Computed values

AM05 predicts that Co₂Cu₃NiW₂ (No. 69) has a density of states within about 0.4 eV of the Fermi energy of 1.226 states/eV per atom.